Simulation summary

| crystal | method | remark | bond dissociation energy at 0 K [eV] |
|---|---|---|---|
| bond scission in a free SiCl2(SH) molecule to form SiCl2 and SH | ωB97M-V//ωB97X-D3(BJ) | not checked against measurements | 1.87 |
| the gas-phase dissociation SiCl3(NH3) → SiCl3 + NH3 | ωB97M-V//ωB97X-D3(BJ) | not checked against measurements | 0.34 |